Computed values

| Formula | System | Theory | Remark | Quadrupole coupling C_Q of ¹⁷O [MHz] |
|---|---|---|---|---|
| InGaZnO₄ in the amorphous phase | O atom (bonded to 2 In, 1 Ga and 1 Zn; 3.02 Å from the defect) at an O vacancy holding one H (charge -1; as H on metal; the missing O was bonded to 1 Ga and 3 Zn; nearest metals Zn at 1.8 Å, Zn at 1.9 Å, Zn at 2.0 Å, Ga at 3.0 Å and In at 3.3 Å) | HSE06 on r2SCAN geometries | such values missed their lab check; a learned potential made the glass; it may ionize in a larger cell; metals trap two of the electrons, and in HSE06 such forms are almost never as stable as charge +1 | -1.73 |